According to PBE0-D3(BJ)//ωB97X-D3(BJ), the gas-phase electron-impact dissociative ionization RhI(CO)3 + e⁻ → CO⁺ + RhI(CO)2 + 2e⁻ (remark: not checked against measurements) has a thermochemical threshold energy at 0 K of 15.50 eV. At the CCSD(T)//ωB97X-D3(BJ) level, the gas-phase dissociative ionization e⁻ + Me2O → OCH3⁺ (rearranged) + CH3 + 2 e⁻ (parent molecule: dimethyl ether) shows a thermochemical threshold energy at 0 K of 10.67 eV. At the CCSD(T)//ωB97X-D3(BJ) level, the gas-phase ion-pair formation e⁻ + Hdmae → NMe2⁻ + CH2CH2OH⁺ (rearranged) + e⁻ (parent molecule: 2-dimethylaminoethanol) (remark: not checked against measurements) shows a thermochemical threshold energy at 0 K of 9.35 eV. At the ωB97M-V//ωB97X-D3(BJ) level, the gas-phase dissociative ionization e⁻ + SnMe3(OPh) → SnMe3⁺ + OPh + 2 e⁻ (remark: not checked against measurements) shows a thermochemical threshold energy at 0 K of 9.25 eV. At the r2SCAN-D4//ωB97X-D3(BJ) level, Mg(OH)⁺ formation from gas-phase MgBr(OH) (e⁻ + MgBr(OH) → Mg(OH)⁺ + Br + 2e⁻) (remark: not checked against measurements) shows a thermochemical threshold energy at 0 K of 11.63 eV. According to r2SCAN-D4//ωB97X-D3(BJ), the gas-phase dissociative ionization e⁻ + HfF4(CO) → HfF4 + CO⁺ + 2 e⁻ (remark: not checked against measurements) has a thermochemical threshold energy at 0 K of 14.15 eV. At the CCSD(T)//ωB97X-D3(BJ) level, the gas-phase ion-pair formation e⁻ + MoCl4(NH2) → MoCl4⁻ + NH2⁺ + e⁻ (remark: not checked against measurements; a large triples correction) shows a thermochemical threshold energy at 0 K of 10.54 eV. According to B2GP-PLYP-D3(BJ)//ωB97X-D3(BJ), the gas-phase dissociative electron attachment e⁻ + HfCl4(PH3) → HfCl4⁻ + PH3 (remark: not checked against measurements) has a thermochemical threshold energy at 0 K of -0.55 eV. According to CCSD(T)//ωB97X-D3(BJ), the gas-phase dissociative ionization e⁻ + MoMeF → MoF⁺ + CH3 + 2 e⁻ (remark: not checked against measurements) has a thermochemical threshold energy at 0 K of 10.43 eV. At the B2GP-PLYP-D3(BJ)//ωB97X-D3(BJ) level, the gas-phase dissociative ionization e⁻ + RhCp(C2H4)(CO) → RhCp(CO) + C2H4⁺ + 2 e⁻ (remark: not checked against measurements; a ground state's spin is unsure) shows a thermochemical threshold energy at 0 K of 12.46 eV. According to B2GP-PLYP-D3(BJ)//ωB97X-D3(BJ), the gas-phase dissociative ionization e⁻ + ZnCl(iPr-amd) → Zn(iPr-amd)⁺ + Cl + 2 e⁻ (iPr-amd: N,N'-diisopropylacetamidinato) (remark: not checked against measurements) has a thermochemical threshold energy at 0 K of 10.98 eV. At the CCSD(T)//ωB97X-D3(BJ) level, the reaction TiCl3(NH2)(g) + e⁻ → TiCl3(g) + NH2⁻(g) (remark: not checked against measurements; some of this molecule's thresholds have a large triples correction) shows a thermochemical threshold energy at 0 K of 2.82 eV. According to ωB97M-V//ωB97X-D3(BJ), the gas-phase dissociative ionization e⁻ + Co(CO)2(NO)(CNMe) → Co(CO)2(NO) + CNMe⁺ + 2 e⁻ (CNMe: methyl isocyanide) (remark: not checked against measurements; spin-contaminated) has a thermochemical threshold energy at 0 K of 12.83 eV. According to B2GP-PLYP-D3(BJ)//ωB97X-D3(BJ), the gas-phase ion-pair formation e⁻ + GeMe2I → GeMe2⁺ + I⁻ + e⁻ (remark: not checked against measurements) has a thermochemical threshold energy at 0 K of 6.87 eV. At the B2GP-PLYP-D3(BJ)//ωB97X-D3(BJ) level, the gas-phase dissociative ionization e⁻ + GeH2(NMe2)2 → GeH2(NMe2)⁺ + NMe2 + 2 e⁻ (remark: not checked against measurements) shows a thermochemical threshold energy at 0 K of 9.39 eV. According to PBE0-D3(BJ)//ωB97X-D3(BJ), the gas-phase dissociative ionization e⁻ + ZnCl2(PH3) → ZnCl2⁺ + PH3 + 2 e⁻ (remark: not checked against measurements) has a thermochemical threshold energy at 0 K of 11.89 eV.